Calculations on Ru2MgGe2 (space group I4/mmm, no. 139) with PBEsol yield a stiffness matrix element C33 of 207.0 GPa, a stiffness matrix element C44 of 21.22 GPa, an intraband plasma frequency ωp (isotropic average) of 2.561 eV, an ωp (basal plane) of 2.837 eV, a Drude plasma frequency for light polarized along c of 1.892 eV and a ⟨ρλ⟩ (orientational average) of 33.59 10⁻¹⁶ Ω m².
With r2SCAN, we obtain for Ag4Mg2CaSr5 (space group I4/mmm, no. 139) a stiffness matrix element C33 of 34.42 GPa, a stiffness matrix element C44 of 14.10 GPa, a Poisson's ratio (Hill) of 0.310, a polycrystalline longitudinal sound velocity of 3.176 km/s, a transverse acoustic velocity vT in polycrystalline form of 1.665 km/s and a Debye temperature derived from elastic moduli of 176.2 K.
With PBEsol, we obtain for HfBC (space group P6_3/mmc, no. 194) a stiffness matrix element C33 of 362.1 GPa, a stiffness matrix element C44 of 176.6 GPa, an intraband plasma frequency ωp (isotropic average) of 7.432 eV, an ωp (basal plane) of 7.129 eV, a Drude plasma frequency for light polarized along c of 8.004 eV and a ⟨ρλ⟩ (orientational average) of 6.885 10⁻¹⁶ Ω m².
Calculations on VGaO4 (space group I-4, no. 82) with GAM yield a stiffness matrix element C33 of 38.19 GPa, a stiffness matrix element C44 of 5.52 GPa and a Poisson's ratio (Hill) of 0.147.
Calculations on HfTa3Nb2C6 (space group P3m1) with PBEsol yield a stiffness matrix element C33 of 569.0 GPa, a stiffness matrix element C44 of 261.5 GPa, a Poisson's ratio (Hill) of 0.215, a polycrystalline longitudinal sound velocity of 7.145 km/s, a transverse acoustic velocity vT in polycrystalline form of 4.305 km/s and a Debye temperature derived from elastic moduli of 634.2 K.
With Hartree-Fock, we obtain for Cd2CsBO3BrCl (space group R3, no. 146) a stiffness matrix element C33 of 27.70 GPa, a stiffness matrix element C44 of 4.86 GPa, a Poisson's ratio (Hill) of 0.334, a polycrystalline longitudinal sound velocity of 3.448 km/s, a transverse acoustic velocity vT in polycrystalline form of 1.722 km/s and a Debye temperature derived from elastic moduli of 185.2 K.
With PBEsol, we obtain for Zn2AuAgZr2 (space group P-6m2, no. 187) a stiffness matrix element C33 of 175.9 GPa, a stiffness matrix element C44 of 35.06 GPa, a Poisson's ratio (Hill) of 0.314, a polycrystalline longitudinal sound velocity of 4.477 km/s, a transverse acoustic velocity vT in polycrystalline form of 2.332 km/s and a Debye temperature derived from elastic moduli of 300.9 K.
Calculations on TiTaWC3 (space group P-6, no. 174) with HSE06 yield a stiffness matrix element C33 of 819.6 GPa, a stiffness matrix element C44 of 84.84 GPa, a Poisson's ratio (Hill) of 0.301, a polycrystalline longitudinal sound velocity of 6.541 km/s, a transverse acoustic velocity vT in polycrystalline form of 3.488 km/s and a Debye temperature derived from elastic moduli of 525.0 K.
With HSE06, we obtain for MoYC2 (space group P6_3/mmc, no. 194) a stiffness matrix element C33 of 433.2 GPa, a stiffness matrix element C44 of 117.0 GPa, a Poisson's ratio (Hill) of 0.269, a polycrystalline longitudinal sound velocity of 7.631 km/s, a transverse acoustic velocity vT in polycrystalline form of 4.292 km/s and a Debye temperature derived from elastic moduli of 616.3 K.
With PBEsol, we obtain for HfNb2Mo3N6 (space group P312) a stiffness matrix element C33 of 786.0 GPa, a stiffness matrix element C44 of 261.9 GPa, a Poisson's ratio (Hill) of 0.253, a polycrystalline longitudinal sound velocity of 7.867 km/s, a transverse acoustic velocity vT in polycrystalline form of 4.523 km/s and a Debye temperature derived from elastic moduli of 686.2 K.
Calculations on ZrY2N3 (space group I4/mmm, no. 139) with r2SCAN yield a stiffness matrix element C33 of 402.4 GPa, a stiffness matrix element C44 of 139.1 GPa, a Poisson's ratio (Hill) of 0.201, a polycrystalline longitudinal sound velocity of 7.828 km/s, a transverse acoustic velocity vT in polycrystalline form of 4.786 km/s and a Debye temperature derived from elastic moduli of 658.1 K.
Calculations on FeTi2H2 (space group I4/mmm, no. 139) with HSE06 yield a stiffness matrix element C33 of 316.8 GPa, a stiffness matrix element C44 of 105.5 GPa, a Poisson's ratio (Hill) of 0.251, a polycrystalline longitudinal sound velocity of 7.777 km/s, a transverse acoustic velocity vT in polycrystalline form of 4.483 km/s and a Debye temperature derived from elastic moduli of 706.2 K.
Calculations on In2RhMg6 (space group P-62m, no. 189) with PBEsol yield a stiffness matrix element C33 of 82.09 GPa, a stiffness matrix element C44 of 26.78 GPa, a Poisson's ratio (Hill) of 0.254, a polycrystalline longitudinal sound velocity of 4.625 km/s, a transverse acoustic velocity vT in polycrystalline form of 2.655 km/s and a Debye temperature derived from elastic moduli of 321.0 K.
Calculations on HfYN (space group P-6m2, no. 187) with HSE06 yield a stiffness matrix element C33 of 237.3 GPa, a stiffness matrix element C44 of 61.36 GPa, a Poisson's ratio (Hill) of 0.222, a polycrystalline longitudinal sound velocity of 5.127 km/s, a transverse acoustic velocity vT in polycrystalline form of 3.064 km/s and a Debye temperature derived from elastic moduli of 388.4 K.
Calculations on Hf3CB2 (space group I4/mmm, no. 139) with PBEsol yield a stiffness matrix element C33 of 456.7 GPa, a stiffness matrix element C44 of 90.42 GPa, an intraband plasma frequency ωp (isotropic average) of 6.185 eV, an ωp (basal plane) of 6.273 eV, a Drude plasma frequency for light polarized along c of 6.005 eV and a ⟨ρλ⟩ (orientational average) of 8.952 10⁻¹⁶ Ω m².
Calculations on Nb3ZrC2N2 (space group P4/mmm, no. 123) with PBEsol yield a stiffness matrix element C33 of 711.5 GPa, a stiffness matrix element C44 of 151.7 GPa, a Poisson's ratio (Hill) of 0.240, a polycrystalline longitudinal sound velocity of 8.449 km/s, a transverse acoustic velocity vT in polycrystalline form of 4.944 km/s and a Debye temperature derived from elastic moduli of 731.4 K.
With PBEsol, we obtain for CuCs5As2 (space group R-3m, no. 166) a stiffness matrix element C33 of 42.45 GPa, a stiffness matrix element C44 of 4.06 GPa, a highest Γ-point phonon frequency of the simulation cell of 264.9 cm⁻¹, a Poisson's ratio (Hill) of 0.332, a polycrystalline longitudinal sound velocity of 2.270 km/s and a transverse acoustic velocity vT in polycrystalline form of 1.139 km/s.
Calculations on GaTa4C2As (space group P-6m2, no. 187) with PBEsol yield a stiffness matrix element C33 of 326.0 GPa, a stiffness matrix element C44 of 178.3 GPa, a Poisson's ratio (Hill) of 0.261, a polycrystalline longitudinal sound velocity of 5.405 km/s, a transverse acoustic velocity vT in polycrystalline form of 3.074 km/s and a Debye temperature derived from elastic moduli of 422.4 K.
Calculations on Ti3S5Se (space group P3m1) with rVV10 yield a stiffness matrix element C33 of 46.28 GPa, a stiffness matrix element C44 of 6.04 GPa and a Poisson's ratio (Hill) of 0.307.
Calculations on BeOsGe (space group I4mm) with PBEsol yield a stiffness matrix element C33 of 470.5 GPa, a stiffness matrix element C44 of 187.1 GPa, a Poisson's ratio (Hill) of 0.203, a polycrystalline longitudinal sound velocity of 6.037 km/s, a transverse acoustic velocity vT in polycrystalline form of 3.686 km/s and a Debye temperature derived from elastic moduli of 529.1 K.
Calculations on KHgInBr6 (space group P312) with PBEsol yield a stiffness matrix element C33 of 11.17 GPa, a stiffness matrix element C44 of 5.09 GPa, a Poisson's ratio (Hill) of 0.355, a polycrystalline longitudinal sound velocity of 2.073 km/s, a transverse acoustic velocity vT in polycrystalline form of 0.983 km/s and a Debye temperature derived from elastic moduli of 101.2 K.
Calculations on CoFeCaP2 (space group I-4m2, no. 119) with r2SCAN (remark: doubtful: it relaxed to a cell whose proportions differ from the given one's by over 8%) yield a stiffness matrix element C33 of 71.80 GPa, a stiffness matrix element C44 of 51.42 GPa, a Poisson's ratio (Hill) of 0.218, a polycrystalline longitudinal sound velocity of 6.009 km/s, a transverse acoustic velocity vT in polycrystalline form of 3.610 km/s and a Debye temperature derived from elastic moduli of 483.8 K.
With HSE06, we obtain for B2NP (space group R3m) a stiffness matrix element C33 of 643.8 GPa, a stiffness matrix element C44 of 194.7 GPa, a Poisson's ratio (Hill) of 0.171, an empirically estimated Vickers hardness of 29.75 GPa, a polycrystalline longitudinal sound velocity of 12.46 km/s and a transverse acoustic velocity vT in polycrystalline form of 7.848 km/s.
With r2SCAN, we obtain for CuCo3Ta2 (space group R-3m, no. 166) (remark: doubtful: the cells may be in different spin or electronic states, so their differences needn't come from the stated change) a stiffness matrix element C33 of 446.3 GPa and a stiffness matrix element C44 of 104.6 GPa.